compound & symmetry & experiment & theory & result \\
\hline
CaMg$_2$As$_2$ & P$\bar{3}$m1, trigonal & - & DD-r²SCANH with spin-orbit coupling & DD-r²SCANH direct–fundamental gap difference E$_g$,dir − E$_g$ 0.64 eV \\
LaHCl & P4/nmm, tetragonal & - & DFT-r2SCAN & site magnetic moment (max.) 0.16 μ_B; saturation magnetisation μ_0M_s 0.00 T; absolute spin polarisation at the Fermi level 0.0 %; energy gain of the FM state over the most stable alternative spin configuration -5 meV per magnetic atom \\
Cs$_2$GeI$_3$Br & Cmc2$_1$, orthorhombic & - & DFT-HSE06 & calculated energy gap 1.83 eV \\
nickel dihydroxide & Cm, monoclinic & Ni(OH)2 (β, P-3m1): density 3.946 g/cm³ & DFT-r2SCAN & ρ$_{calc}$ 4.14 g/cm3; energy relative to competing phases -8 meV/atom; E$_{coh}$ 4.10 eV atom⁻¹ \\
matlockite (lead fluorochloride) & - & - & DFT-r2SCAN & electronic dielectric constant 4.29; lowest optical phonon frequency 43 cm-1; highest phonon frequency at Γ with the non-analytical term correction 352 cm-1 \\
SrPd$_9$SbP$_4$ & P6$_3$mc, hexagonal & - & DFT-r2SCAN & ρ$_{calc}$ 8.05 g/cm3; E$_{coh}$ 4.25 eV atom⁻¹; density of states at the Fermi energy 0.511 per eV per atom \\
Au$_2$PbP$_2$ & Cmcm, orthorhombic & - & DFT-r2SCAN & net magnetic moment μ 0.00 μB per atom \\
Hg$_6$In$_5$ & P4/mmm, tetragonal & - & PBEsol with the coupling to phonons & Sommerfeld constant γ 32.55 mJ/(mol K²) \\